Computed values

1T-titanium diselenide [P3̄m1, no. 164]
functional: optB88-vdW
remark: without LO-TO splitting
highest zone-center phonon: 276 cm-1

CuAu-type InGaP₂
functional: DFT (LDA)
bulk modulus: 77 GPa